r2SCAN+rVV10 gives Co6In2CN in Fm-3m a density of states within about 0.4 eV of the Fermi level of 0.426 states/eV per atom, a spin polarisation near the Fermi level of -31.04 % and a largest spin moment on one atom of 1.189 μB.

DFT-r2SCAN gives chalcopyrite zinc silicon phosphide (under uniaxial strain of +1.6% in the [100] direction, other dimensions fixed) an energy relative to the unstrained cell of 2.122 meV/atom and a uniaxial stress, positive in tension of 2.343 GPa.

DFT-HSE06 gives the strontium lanthanum bismuth oxide Sr2LaBiO6 in R-3 (remark: without LO-TO splitting) a top optical phonon of 658 cm⁻¹.

DFT-HSE06 gives CdGeTeO6 in P312 a mean electron mass of 0.29 electron masses.

DFT-PBEsol predicts that KPbTlBr6 in P312 has a shear modulus (Hill average) of 3.65 GPa, a Young's modulus (Hill average) of 9.91 GPa, an elastic constant C11 of 21.95 GPa, an elastic constant C12 of 14.87 GPa and an elastic constant C13 of 7.96 GPa.

HISS+SOC predicts that Cd4Zn2Se5Te in P3m1 (under 1.5 GPa) has a calculated smallest direct gap of 0.781 eV.

DFT-PBEsol predicts that Ta2WV intermetallic in P4/mmm has a bulk modulus of 227 GPa.

DFT-r2SCAN gives the potassium barium phosphide KBaP in F-43m a calculated band gap of 1.48 eV.

DFT-PBEsol gives the lead zinc sulfide Pb5ZnS6 in P-3m1 an elastic constant C11 of 70.38 GPa, an elastic constant C12 of 68.62 GPa, an elastic constant C13 of 51.25 GPa, an elastic constant C33 of 94.97 GPa and an elastic constant C44 of 34.00 GPa.

PET-MAD-S 1.6 (machine-learned potential) predicts that GaAg3 intermetallic in Pm-3m (remark: without LO-TO splitting) has a top optical phonon of 154 cm⁻¹.

optPBE-vdW gives ordered Pd2In0.5Ga0.5Al2 in C2/m an energy of formation of -0.61 eV per atom.

DFT-PBEsol gives WCu6Sn intermetallic in P4/mmm a lowest optical phonon at the zone centre (negative if imaginary) of 10.93 cm⁻¹.

r2SCAN+D4 predicts that Sr2SF2 in I4/mmm has a static permittivity of 12.0.

PET-OMAD-S (machine-learned potential) gives the magnesium zinc sulfide MgZn2S3 in P3m1 (under 0.5 GPa) a mean lattice thermal conductivity at 300 K of 17.29 W/(m K), a lattice thermal conductivity across the c axis at 300 K of 18.97 W/(m K), a lattice thermal conductivity along the c axis at 300 K of 13.92 W/(m K) and a mean lattice thermal conductivity at 300 K with a single isotope of each element of 18.05 W/(m K).

rVV10 predicts that GdAuSTe in R-3m has a lowest optical phonon at the zone centre (negative if imaginary) of 22.57 cm⁻¹.

DFT-r2SCAN gives ordered In0.5GaAl0.5O3 in R-3 (under 10 GPa) a lattice constant a of 5.099 Å, a lattice constant c of 13.31 Å, a density of 6.269 g/cm³, a mean distance to the nearest neighbour of 1.899 Å, a shortest distance from O to its first shell of neighbours of 1.872 Å and a longest distance from O to its first shell of neighbours of 2.170 Å.

DFT-r2SCAN predicts that NbAl5 intermetallic in Cm has a density of 3.892 g/cm³, a mean distance to the nearest neighbour of 2.766 Å, a lattice constant a of 10.28 Å, a lattice constant b of 2.949 Å, a lattice constant c of 6.619 Å and a β of the conventional cell of 104.4 °.

PET-MAD-S 1.6 (machine-learned potential) predicts that AgZn2AlSeS3 in Cm has a shear modulus (Hill average) of 24.42 GPa, a Young's modulus (Hill average) of 65.26 GPa, a highest zone-centre vibration of the computed cell of 430.9 cm⁻¹, an energy of mixing from AgZn2AlSe4 and AgZn2AlS4 in the I-42m structure of 4.322 meV/atom, a Poisson's ratio (Hill average) of 0.336 and a longitudinal speed of sound in a polycrystal of 4.785 km/s.

PBEsol+D3 predicts that B2AsSb in P-4m2 (uniaxial strain ∥ [001]: -0.75%) has a volume of 15.7 Å³ per atom.

DFT-PBEsol gives ScZrSn intermetallic in I4mm a lowest optical phonon at the zone centre (negative if imaginary) of 158.0 cm⁻¹.

DFT-PBEsol predicts that the ruthenium silver oxide RuAgO4 in I-4 has a density of states within about 0.2 eV of the Fermi level of 0.817 states/eV per atom, a spin polarisation near the Fermi level of 34.00 % and a largest spin moment on one atom of 0.234 μB.

PET-OMAD-S (machine-learned potential) gives AsAlNP in P2221 an energy of formation of -0.11 eV per atom.

DFT-r2SCAN predicts that the tantalum tungsten nitride TaWN in P31m has a volume of 12.8 Å³ per atom.

DFT-r2SCAN predicts that the hafnium nickel silicide Hf4NiSi in I422 has an energy of formation of -0.51 eV per atom.